DFT results

Crystal, Case, Theory, Remark, "B 1s binding energy (referenced to the vacuum level of the adsorbate-free surface, calibrated to one measured line) [eV]"
(0001)-oriented β-Si3N4 with surface concentrations of 6.0 × 10¹⁴ OH/cm² and 6.0 × 10¹⁴ NH/cm², "B atom (bonded to 3 F, and to O of the surface) of intact adsorbed BF3, θ = 0.67 nm⁻²", PBEsol ΔSCF on r²SCAN+rVV10 geometries, "its lab check passed, but had no case like this; the surface is metastable, as it has a lower form; a bond of the surface opens", 198.94
"Si(100)-(2×1), with one Cl on each dimer atom", "B atom (in BH3; bonded to 3 H, and to 2 Si of the surface) of reacted BH3 (inserted into a surface Si-Si bond), coverage 0.85 per nm²", r²SCAN ΔSCF on r²SCAN+rVV10 geometries, "its lab check passed, but had no case like this; other products may be lower", 193.77